PBEsol run on trigonal NbTaTiC3 (No. 164) finished: lattice parameter a = 3.114 angstrom, cell length c = 15.21 angstrom
PBE run on trigonal CrHf2N3 (No. 164) finished: average volume per atom = 10.7 Å3/atom
PBE+D3(BJ) run on rhombohedral Sb2SeTe2 (No. 160), sheet, thickness of 3 layers (remark: doubtful) finished: valence band maximum below the vacuum level = 4.19 eV
r²SCAN run on natrite (Na2CO3) finished: ΔHf = -1.91 eV/atom; vs measured: formation enthalpy = -1131 kJ/mol (298 K)
PBE run on orthorhombic NbTaAsP (No. 44), neutral arsenic antisite on the tantalum site (AsTa), vs. pure elements, 36 atoms/cell (remark: doubtful: it includes the strain energy of another functional's geometry) finished: defect formation energy = 3.84 eV
r²SCAN+SOC run on RbAu4In2 (I4/mcm) finished: calculated VBM–CBM gap = 0.00 eV
PBE0@PBE run on akimotoite (MgSiO3) finished: calculated VBM–CBM gap = 8.40 eV; vs measured: MgSiO3 (enstatite, Pbca): band gap = 8.8 eV (300 K, normal-incidence specular reflectance)
HSE06 run on rhombohedral BiSbSe3 (No. 160), sheet, 1 ML (remark: doubtful) finished: electron affinity = 4.87 eV
PBE run on GeSnC2 (R3m), (11-20) surface, 5.1 Å film finished: surface energy γ = 0.64 J/m2
PBE run on Mg3Bi (Pm-3m), Cd substituting for Bi, 25% Cd finished: N(E) within ~0.4 eV of EF = 0.416 states/eV per atom
r²SCAN+rVV10 run on marcasite-type NiAs2(001) slab, t_film = 8.9 Å finished: N(E) within ~0.2 eV of EF = 0.468 states/eV per atom
PET-OMAD-S (machine-learned potential) run on orthorhombic Mo2W(100) slab (No. 69), t_film = 7.8 Å finished: surface energy γ = 3.85 J/m2
PBE run on Al3In (R-3m), Sn substituting for In, under -1.5% of biaxial strain in the (111) plane, 25% Sn finished: N(E) within ~0.4 eV of EF = 0.421 states/eV per atom
HSE06 run on α-GeTe(11-20) slab, t_film = 10.4 Å finished: electron affinity = 4.10 eV; vs measured: GeTe (R3m): electron affinity = 4.2 eV (2e+20 carriers per cm³, from Al-Al2O3-GeTe junction, tunnelling)
HSE06 run on trigonal VMg2Br6 (No. 162) finished: calculated largest energy gap near the Fermi level = 3.777 eV, calculated gap between the highest occupied and lowest unoccupied levels = 3.777 eV, largest local magnetic moment (spin contribution) = 2.680 μB
PBEsol run on rutile-type MgF2(100) slab, t_film = 11.7 Å (remark: doubtful: it includes the strain energy of another functional's geometry) finished: surface energy γ = 0.75 J/m2